DFT results

Within r2SCAN meta-GGA, a neutral Ga monovacancy in Ga₈Pt₈Ta₇Hf (space group F4̄3m, #216) (Ga-rich) is found to have a formation energy of 2.28 eV.
A neutral O vacancy in Ag8Ru8O27 (space group P1) (O-rich) was studied in r2SCAN meta-GGA, where its formation energy equals 0.86 eV.